Computed values

solid W(C10H18F4P2)(CO)5 (C10H18F4P2 has SMILES CC(C)(C)P1C(F)(F)P(C(C)(C)C)C1(F)F), molecular crystal, space group P21/c, 8 formula units per primitive cell; r2SCAN-D4//rev-vdW-DF2 (remark: the same calculation in rev-vdW-DF2 missed its lab check on differences between like compounds); electronic energy change on sublimation (no vibrational terms): 109.5 kJ mol⁻¹; molar enthalpy of sublimation at T = 298 K, taken as the electronic sublimation energy minus 2RT: 104.6 kJ mol⁻¹; D4 dispersion contribution to the static sublimation energy: 73.8 kJ mol⁻¹
stepped Ta(110) surface with a single Fe adatom at a close-packed step; transition-state theory on PBEsol (remark: the same calculation in r2SCAN+rVV10 missed its lab check on barriers; a lower route may have been missed); jump rate per path over the step edge to the lower terrace at 25 °C: 8.6e-13 s⁻¹; jump rate per path over the step edge to the lower terrace at 100 °C: 7.8e-08 s⁻¹; jump rate per path over the step edge to the lower terrace at 250 °C: 0.035 s⁻¹; jump rate per path over the step edge to the lower terrace at 400 °C: 47 s⁻¹